{"formula": "polar orthorhombic (Pca21) Hf0.5Zr0.5O2 with Mg on 6.25% of the cation sites and compensating vacancies on 3.12% of the O sites", "case": "stress-free, one quasi-random Hf15Zr15Mg2O62 cell", "xc": "HSE06", "remark": "not checked against measurements", "Hill bulk modulus [GPa]": 205, "Hill shear modulus [GPa]": 99}
{"formula": "P42/nmc HfO2 with 50 cation% Zr layered plane by plane into adjacent cation planes normal to the polar phase's b-axis", "case": "Hf16Zr16O64 periodic cell, no epitaxial constraint, relaxed lattice", "xc": "r2SCAN+rVV10", "remark": "not checked against measurements", "Hill bulk modulus [GPa]": 202, "Hill shear modulus [GPa]": 76}
{"formula": "monoclinic (P21/c) HfO2 with N on 6.25% of the anion sites and compensating vacancies on 3.12% of the O sites", "case": "stress-free, Hf32O58N4 cell", "xc": "r2SCAN+rVV10", "remark": "not checked against measurements", "Hill bulk modulus [GPa]": 221, "Hill shear modulus [GPa]": 103}
{"formula": "polar orthorhombic HfO2 whose cation sites are 6.25% La and 6.25% Y, with 3.12% of the O sites vacant to compensate", "case": "zero stress, one Hf28La2Y2O62 special quasirandom structure (SQS)", "xc": "HSE06", "remark": "not checked against measurements", "Hill bulk modulus [GPa]": 207, "Hill shear modulus [GPa]": 89}
{"formula": "polar orthorhombic Hf0.5Zr0.5O2 whose cation sites are 12.5% Al and 6.25% Ce, with 3.12% of the O sites vacant to compensate", "case": "zero stress, one Hf13Zr13Al4Ce2O62 special quasirandom structure (SQS)", "xc": "r2SCAN+rVV10", "remark": "not checked against measurements; uncertain, as one strain is very soft", "Hill bulk modulus [GPa]": 185, "Hill shear modulus [GPa]": 83}
{"formula": "polar Pca2₁ phase of HfO2 with 12.5 cat.% Y and F on 6.25% of anion sites", "case": "zero stress, one Hf28Y4O60F4 special quasirandom structure (SQS)", "xc": "HSE06", "remark": "not checked against measurements", "Hill bulk modulus [GPa]": 212, "Hill shear modulus [GPa]": 108}
{"formula": "Y-doped tetragonal (P42/nmc) ZrO2 with Y on 6.25% of cation sites and compensating vacancies on 1.56% of O sites", "case": "zero stress, one Zr30Y2O63 special quasirandom structure (SQS)", "xc": "r2SCAN+rVV10", "remark": "not checked against measurements", "Hill bulk modulus [GPa]": 193, "Hill shear modulus [GPa]": 78}
{"formula": "Pca2_1 ZrO2:Y with 6.25% Y on the cation sublattice and 1.56% compensating plus 3.12% uncompensated V_O on the O sublattice", "case": "zero stress, one Zr30Y2O61 special quasirandom structure (SQS)", "xc": "r2SCAN", "remark": "not checked against measurements", "Hill bulk modulus [GPa]": 194, "Hill shear modulus [GPa]": 95}
{"formula": "polar Pca2₁ ZrO2 containing Ca on 3.12% of cation sites together with compensating O-site vacancies on 1.56% of O sites", "case": "zero stress, one Zr31CaO63 special quasirandom structure (SQS)", "xc": "LDA", "remark": "not checked against measurements", "Hill bulk modulus [GPa]": 220, "Hill shear modulus [GPa]": 102}
{"formula": "Cr-doped tetragonal (P42/nmc) ZrO2 with Cr on 6.25% of cation sites and compensating vacancies on 1.56% of O sites", "case": "zero stress, one Zr30Cr2O63 special quasirandom structure (SQS)", "xc": "r2SCAN+rVV10", "remark": "not checked against measurements", "Hill bulk modulus [GPa]": 174, "Hill shear modulus [GPa]": 62}
{"formula": "Te-doped tetragonal HfO2 (P42/nmc) with 12.5% of the cation sites substituted", "case": "zero stress, one Hf28Te4O64 special quasirandom structure (SQS)", "xc": "r2SCAN+rVV10", "remark": "not checked against measurements; the tetragonal cell is distorted, and is tetragonal only on average", "Hill bulk modulus [GPa]": 149, "Hill shear modulus [GPa]": 68}
{"formula": "polar Pca2₁ HfO2 containing Mn on 3.12% of cation sites together with compensating O-site vacancies on 1.56% of O sites", "case": "zero stress, one Hf31MnO63 special quasirandom structure (SQS)", "xc": "HSE06", "remark": "not checked against measurements", "Hill bulk modulus [GPa]": 213, "Hill shear modulus [GPa]": 111}
{"formula": "Dy-doped tetragonal (P42/nmc) HfO2 with Dy on 6.25% of cation sites and compensating vacancies on 1.56% of O sites", "case": "zero stress, one Hf30Dy2O63 special quasirandom structure (SQS)", "xc": "r2SCAN+rVV10", "remark": "not checked against measurements", "Hill bulk modulus [GPa]": 203, "Hill shear modulus [GPa]": 62}
{"formula": "polar Pca2₁ phase of ZrO2 with 6.25 cat.% Al and F on 3.12% of anion sites", "case": "zero stress, one Zr30Al2O62F2 special quasirandom structure (SQS)", "xc": "r2SCAN+rVV10", "remark": "not checked against measurements", "Hill bulk modulus [GPa]": 196, "Hill shear modulus [GPa]": 94}
{"formula": "polar orthorhombic (Pca21) Hf0.5Zr0.5O2 with Ce on 12.5% of the cation sites", "case": "zero stress, one Hf14Zr14Ce4O64 special quasirandom structure (SQS)", "xc": "r2SCAN+rVV10", "remark": "not checked against measurements", "Hill bulk modulus [GPa]": 215, "Hill shear modulus [GPa]": 104}
{"formula": "polar Pca2₁ HfO2 containing Mg on 3.12% of cation sites together with compensating O-site vacancies on 1.56% of O sites", "case": "zero stress, one Hf31MgO63 special quasirandom structure (SQS)", "xc": "HSE06", "remark": "not checked against measurements", "Hill bulk modulus [GPa]": 211, "Hill shear modulus [GPa]": 111}
{"formula": "polar orthorhombic (Pca21) Hf0.5Zr0.5O2 with Ce on 6.25% of the cation sites", "case": "stress-free, one quasi-random Hf15Zr15Ce2O64 cell", "xc": "HSE06", "remark": "not checked against measurements", "Hill bulk modulus [GPa]": 212, "Hill shear modulus [GPa]": 109}
{"formula": "polar orthorhombic (Pca21) HfO2 with Al on 6.25% of the cation sites, Y on 6.25% of the cation sites and compensating vacancies on 3.12% of the O sites", "case": "stress-free, one quasi-random Hf28Al2Y2O62 cell", "xc": "r2SCAN+rVV10", "remark": "not checked against measurements; the polar phase is strongly distorted; uncertain, as one strain is very soft", "Hill bulk modulus [GPa]": 188, "Hill shear modulus [GPa]": 60}
{"formula": "polar orthorhombic Hf0.5Zr0.5O2 whose cation sites are 6.25% La and 3.12% Ti, with 1.56% of the O sites vacant to compensate", "case": "zero stress, one Zr15Hf14La2TiO63 special quasirandom structure (SQS)", "xc": "r2SCAN+rVV10", "remark": "not checked against measurements", "Hill bulk modulus [GPa]": 196, "Hill shear modulus [GPa]": 99}
{"formula": "Ti-doped m-HfO2 (P21/c), 3.12 cat% Ti", "case": "zero stress, one Hf31TiO64 special quasirandom structure (SQS)", "xc": "r2SCAN+rVV10", "remark": "not checked against measurements", "Hill bulk modulus [GPa]": 191, "Hill shear modulus [GPa]": 103}
{"formula": "Gd- and Ta-codoped o-Hf0.5Zr0.5O2 (Pca2₁), Gd at 6.25% and Ta at 6.25% of the cation sublattice", "case": "zero stress, one Hf14Zr14Gd2Ta2O64 special quasirandom structure (SQS)", "xc": "r2SCAN+rVV10", "remark": "not checked against measurements", "Hill bulk modulus [GPa]": 214, "Hill shear modulus [GPa]": 110}
{"formula": "polar orthorhombic Hf0.5Zr0.5O2 whose cation sites are 6.25% La and 3.12% Ge, with 1.56% of the O sites vacant to compensate", "case": "zero stress, one Zr15Hf14La2GeO63 special quasirandom structure (SQS)", "xc": "r2SCAN+rVV10", "remark": "not checked against measurements", "Hill bulk modulus [GPa]": 202, "Hill shear modulus [GPa]": 95}
{"formula": "polar orthorhombic ZrO2 whose cation sites are 3.12% Al and 3.12% Ga, with 1.56% of the O sites vacant to compensate", "case": "zero stress, one Zr30AlGaO63 special quasirandom structure (SQS)", "xc": "r2SCAN+rVV10", "remark": "not checked against measurements", "Hill bulk modulus [GPa]": 195, "Hill shear modulus [GPa]": 85}
{"formula": "La- and Nb-codoped o-ZrO2 (Pca2₁), La at 6.25% and Nb at 6.25% of the cation sublattice", "case": "zero stress, one Zr28La2Nb2O64 special quasirandom structure (SQS)", "xc": "HSE06", "remark": "not checked against measurements", "Hill bulk modulus [GPa]": 186, "Hill shear modulus [GPa]": 97}